compound & space group & system & method & remark & result \\
\hline
diamond cubic Si & - & Sn–N defect pair (SnSi–NSi), net spin 0 μB at charge +1 and 1 μB at charge 0 & HISS & such values missed their lab check & vertical emission energy for recombination of a conduction band electron with the defect in charge state +1 0.33 eV; vertical defect-to-conduction-band transition energy, initial charge 0 0.97 eV; photon energy of vertical emission on hole capture at charge 0, if radiative 0.45 eV; vertical optical transition energy for hole ionization at q = +1 1.10 eV \\
reaction Ru(PhEt)(chd)(g) + O3(g) → Ru(s) + PhEt(g) + C6H6(g) + O2(g) + H2O(g) & - & PhEt: ethylbenzene, chd: 1,3-cyclohexadiene & ωB97M(2) with measured sublimation enthalpies & the same calculation in ωB97M-V missed its lab check & reaction enthalpy at 298 K -4.71 eV \\
bilayer of GaSe-type Ga2SSe (Se-Ga-Ga-S from the bottom) on GaSe midway between AbbA BccB and AbbA CaaC stacking & - & sites lettered from the bottom, anions in capitals, strained to a common lattice & optB86b-vdW & not checked against measurements & potential step (top vacuum minus bottom vacuum) -264.3 mV \\
the gas-phase ion-pair formation e⁻ + CuCl(py) → Cu(py)⁺ + Cl⁻ + e⁻ & - & py: pyridine & CCSD(T)//ωB97X-D3(BJ) & not checked against measurements & thermochemical threshold at 0 K 6.98 eV \\
the reaction MoO(acac)2(OH)* → MoO2(acac)2* + H* on Mo(111) & - & acac: acetylacetonate & r2SCAN+rVV10//rev-vdW-DF2 & this method puts whole depositions too far uphill; close to its periodic image, so may depend on the cell's size & surface reaction energy ΔE, each adsorbate in its own cell 0.43 eV \\
polar orthorhombic (Pca2_1) Hf$_{0.5}$Zr$_{0.5}$O$_{2}$, Sr on 3.12% of cation sites, compensating O vacancies on 1.56% of O sites, uncompensated O vacancies on 3.12% of O sites & - & stress-free, one quasi-random Zr16Hf15SrO61 cell & r2SCAN+rVV10 & not checked against measurements & mean static relative permittivity at constant strain 24.1; average high-frequency dielectric constant ε$_{∞}$ 5.25; ε$_{11}$^S (static, a = long axis) 21.6; ε$_{22}$^S (static) 25.3; low-frequency dielectric constant along [001], the polar axis, at constant strain 25.4 \\
α-GaN & - & Mn–F defect pair (MnGa–FN), charge +1, spin 5/2, about Cs symmetry, nucleus: Ga with 4 N at 1.92 to 1.96 Å, 3.08 Å from the atom with the most spin, mean of 2 alike & HSE06 & the isotropic part lacks core polarization & ⁶⁹Ga isotropic hyperfine coupling 6.17 MHz; anisotropic part (A∥ − a$_{iso}$)/2 of the ⁶⁹Ga hyperfine interaction 0.67 MHz \\
Rh & Fm$\bar{3}$m & In on Rh's site at the coherent twin boundary on (111) & PBEsol on r2SCAN geometries & not checked against measurements & segregation energy on the site near the fault that is lowest in r2SCAN but not in this method, negative if bound -0.044 eV \\
the gas-phase dissociative electron attachment e⁻ + SbCl2(NEtMe) → SbCl2 + NEtMe⁻ & - & - & ωB97M-V//ωB97X-D3(BJ) & not checked against measurements & thermochemical threshold at 0 K 1.78 eV \\
the reaction SiI3* → SiI2* + I* on Ni-terminated δ-Ni2Si(100) (axes b < a < c) precovered with 13.4 Si per nm² & - & 1.05 nm² cell & rev-vdW-DF2 & this method missed its lab check on clean surfaces' barriers; the surface itself rearranges & energy barrier for the surface reaction from the adsorbed initial state 0.49 eV; E$_{a}$ of the reverse step, with the products adsorbed apart as the reference 1.01 eV \\
an intermediate of the gas-phase ligand exchange PtH(MeCp)(CH3)2 + AlH3 → PtH2(MeCp)(CH3) + AlH2(CH3) & - & singlet, with both the old and the new bonds & PW6B95-D3(BJ)//ωB97X-D3(BJ) & not checked against measurements; a run didn't converge & H − H(separated reactants) at 298 K -31.9 kJ mol⁻¹ \\
wurtzite AlN & P6$_{3}$mc & O–Li defect pair (ON–LiAl), charge +1, spin 1, about Cs symmetry, nucleus: N with 4 Al at 1.88 to 1.90 Å, 2.93 Å from the atom with the most spin, mean of 2 alike & HSE06 & - & net p-electron spin within the atom's projector augmented-wave sphere 0.030 electrons \\
monoclinic ZrO$_{2}$ & P2$_{1}$/c & Si–Cl defect pair (SiZr–ClO), charge 0, spin 1/2, on the O site with 3 Zr at a mean 2.09 Å, about C1 symmetry, nucleus: Zr with 6 O at 2.11 to 2.30 Å and 1 Cl at 2.54 Å, with the most spin & PBEsol on HSE06 geometries & not checked against measurements; this charge is never the stable one & quadrupolar coupling constant of ⁹¹Zr -22.2 MHz \\
aqueous conversion of [Hf(C2H3O2)2(OH)4]²⁻ (distorted pentagonal bipyramidal, singlet, ligand bound by 3 carboxyl O) to [Hf(C2H3O2)2(OH)4]²⁻ (octahedral, singlet, ligand bound by 2 carboxyl O) & - & ligand, in any protonation state: acetate & r2SCAN-D4/SMD//B3LYP-D4 with no outer waters & not checked against measurements & standard-state Gibbs free energy change (25 °C) -6.8 kJ mol⁻¹ \\
the gas-phase dissociative ionization e⁻ + Pt(CO)3(py) → Pt(CO)2(py) + CO⁺ + 2 e⁻ & - & py: pyridine & B2GP-PLYP-D3(BJ)//ωB97X-D3(BJ) & not checked against measurements & thermochemical threshold at 0 K 14.74 eV \\
fluorinated monoclinic HfO2(001), with 7.6 bridging F per nm² & - & N atom (bonded to 2 C and Hf, and to Hf of the surface; one of 2 alike) of intact adsorbed HfCp(NMe2)3, coverage 0.95 per nm² & r2SCAN ΔSCF on r2SCAN+rVV10 geometries & its lab check passed, but had no case like this; one of several forms of this termination; the surface is metastable, as it has a lower form & N 1s core-level binding energy (CLBE, from the surface's pre-adsorption vacuum level, aligned to one measured peak) 403.42 eV \\
clean Ir(111) & - & surface Ir atom (bonded to 9 Ir, and to Al of the adsorbate; level with the adsorbate-free surface's top heavy atom) beside intact adsorbed Al(NMe2)3, coverage 0.98 per nm² & PBEsol ΔSCF on r2SCAN+rVV10 geometries & its lab check passed, but had no case like this & Ir 4f7/2 core-level binding energy relative to E$_{F}$ (calibrated against one experimental peak) 60.30 eV; Ir 4f7/2 relative binding energy (substrate line set to zero) -0.51 eV \\
Al(CH$_{3}$)$_{2}$ adsorbed on an Al/Ni-terminated NiAl(110) slab already carrying 1.2 iPr-dad per nm² & - & 1.64 nm² cell, iPr-dad: 1,4-diisopropyl-1,4-diazabutadiene & rev-vdW-DF2 & - & adsorbate net charge from Bader charge analysis 0.43 e; adsorption-induced work function change 0.10 eV; top harmonic vibrational frequency of the adsorbed species 2996 cm^-1 \\
SiN(CH$_{2}$CH(CH$_{3}$)(O))(CH$_{3}$)$_{2}$* on Ni(111) & - & - & rev-vdW-DF2 & this method missed its lab check & formation energy with gas-phase CH$_{4}$, H$_{2}$O, NH$_{3}$, SiH$_{4}$ and H$_{2}$ molecules as reference 2.58 eV \\
GaEt3 adsorbed on bare Cu2O(111) & - & coverage 0.81 per nm², intact & rev-vdW-DF2//r2SCAN+rVV10 & not checked against measurements; partly dissociated, with a bond stretched by over 18%; at best metastable, as a reacted form is lower in r2SCAN+rVV10 & adsorption energy, negative when adsorption is favourable -1.61 eV \\
non-crystalline In–Ga–Zn oxide with [In]:[Ga]:[Zn] = 1:3:2 & - & O atom (bonded to 1 In and 2 Ga; 3.02 Å from the defect) at interstitial H (charge -1; as H on metal; nearest metals Ga at 1.6 Å, Zn at 1.8 Å, Ga at 3.1 Å, In at 3.2 Å and Ga at 3.3 Å) & r²SCAN & not checked against measurements; a learned potential made the glass; usually not the lowest form at this charge; without the cell's charged background, about 0.2 eV higher per unit of positive charge; with the core hole its sign may differ & initial-state contribution to the O 1s binding energy shift from the average over O atoms in the defect-free film -0.14 eV; O 1s binding energy shift in the initial-state approximation, relative to the same atom without the defect 0.15 eV \\
a 6-layer stack of MoS2 in AbA BcB AbA BcB CaC BcB stacking & - & sites lettered from the bottom, anions in capitals & rev-vdW-DF2 & not checked against measurements & in-plane lattice constant held at the single-layer value 3.163 Å; potential step (top vacuum minus bottom vacuum) -63.5 mV; 2D sheet polarization normal to the plane (positive toward the top) -0.562 pC/m \\
Ru(CO)2 adsorbed on Ru/Si-terminated CsCl-type RuSi(110) precovered with 8.2 SiCl per nm² & - & 0.97 nm² cell & RPBE//rev-vdW-DF2 & the same calculation in rev-vdW-DF2 missed its lab check on clean surfaces; the surface itself rearranges; the layer rearranges into a higher form than its reference, and a lower one may exist; the layer has a lower arrangement that the search missed; the search may have missed a lower arrangement of the layer; the layer is metastable & formation energy (reference phases: Ru(s), CH$_{4}$(g), H$_{2}$O(g), H$_{2}$(g)) 4.96 eV; ΔE$_{ads}$ relative to the clean surface (positive = weaker adsorption) 1.26 eV \\
anatase TiO2 & I41/amd & Ni on Ti's site, net spin 1 μB at charge -1 and 2 μB at charge -2 & HISS & - & mass-weighted atomic displacement between the relaxed -1 and -2 charge states 2.00 amu^½ Å; maximum ionic displacement between the -1 and -2 charge states 0.25 Å \\
interstitial B in amorphous Ta$_{50}$N$_{32}$O$_{18}$ & - & relaxed from the largest voids, mean over sites & r²SCAN & this method missed its lab check; a learned potential made the glass; the glass settled further at some sites; single hops understate the barrier to diffusion & minimum single-hop barrier 1.22 eV; saddle-point solution energy of the lowest-barrier hop vs. bulk B 1.39 eV \\
H_i close to the Ge(001)–HfO$_{2}$ boundary & - & 3.9 Å into the Ge from interface 1, the upper (001) face of Ge against HfO2, bonded to 1 Ge at charge +1, bonded to 1 Ge at charge -1 & HSE06 & one site in one model; includes a wider rearrangement of the stack; not converged with the cell's size; its depth differs with its charge; this method missed its lab check & effective U for charge state 0 -2.64 eV \\
an O vacancy near the interface of orthorhombic HfO2(100) on amorphous SiO2 & - & 3.0 Å into the orthorhombic HfO2 from interface 1, at a site bonded to 4 Hf & HSE06 & one site in one model; a metastable level; this method missed its lab check & optical charge transition level from 0 to -1 with respect to the VBM of orthorhombic-phase HfO$_{2}$, positive upward 6.21 eV; structural relaxation energy after vertical charging, q = 0 to q = -1 0.75 eV; optical charge transition level from -1 to 0 with respect to the VBM of orthorhombic-phase HfO$_{2}$, positive upward 4.48 eV; structural relaxation energy after vertical charging, q = -1 to q = 0 0.97 eV; ΔQ between the relaxed geometries of charge states 0 and -1 3.8 amu^½ Å \\
alpha-Al$_{2}$O$_{3}$ & - & Pt interstitial defect (Pt$_{i}$), charge -1, spin 1/2, about C1 symmetry, nucleus: O with 3 Al at 1.81 to 1.99 Å and 1 Pt at 2.15 Å, 2.15 Å from the atom with the most spin & r2SCAN on HSE06 geometries & this charge is never the stable one; in a test radical the isotropic part was over 25% off the all-electron value & a$_{iso}$(¹⁷O) -116 MHz; uniaxial hyperfine constant b of the oxygen-17 nucleus (A∥ = a + 2b) -25.7 MHz \\
clean Al(111) & - & surface Al atom (bonded to 7 Al, and to C of the adsorbate; 0.4 Å above the adsorbate-free surface's top heavy atom) beside intact adsorbed CoCp(CO)2, coverage 0.91 per nm² & r2SCAN on r2SCAN+rVV10 geometries & partly dissociated, with a bond stretched by over 18% & Al Bader charge (ground state) 0.78 e; final-state Bader charge of Al, including the core-hole charge -0.49 e \\
P2O5-SiO2 glass with an atomic ratio Si:P of 8:1 (model composition Si$_{32}$P$_{4}$O$_{74}$) & - & reaction P=O + H2 → P(H)-OH of one molecule with one P=O bond, at one 1.45 Å bond picked as typical, with the attacked P bonded to O at 1.45, O at 1.57, O at 1.57 and O at 1.58 Å, and the double bond's O to 1 P & r2SCAN on r2SCAN+rVV10 geometries & not checked against measurements; the glass is a bond-switching model & initial-state energy (molecule next to the bond) referenced to the free gas and the bare glass -0.03 eV \\
gas-phase AlF$_{3}$ + SiHCl → Al(SiHClF)F$_{2}$ insertion intermediate & - & singlet, with both the old and the new bonds, off the path & PBE0-D3(BJ)//ωB97X-D3(BJ) & not checked against measurements & H − H(separated reactants) at 298 K -110.9 kJ mol⁻¹ \\
cubic Y2O3 & Ia-3 & Ca on Y's site next to Si on Y's site, charge -1, spin 1/2, on the Y site with 6 O at a mean 2.28 Å and the Y site with 6 O at a mean 2.28 Å, about C1 symmetry, nucleus: O with 4 Y at 2.23 to 2.30 Å, 4.25 Å from the atom with the most spin & HSE06 & this charge is never the stable one & net p-electron spin within the atom's projector augmented-wave sphere 0.014 electrons \\